First-principles data

crystal; symmetry; method; electron density-of-states effective mass [m_0]; conduction band effective density of states N_c at room temperature [per cm³]; energy offset of the second conduction band from the first [eV]; hole mass [m_0]; valence-band density-of-states effective mass [m_0]; effective density of states for holes at room temperature [per cm³]
LaInMo2O8; P-3m1, No. 164; r2SCAN+U; 3.4; 1.6e+20; 0.00; 2.8; 2.7; 1.1e+20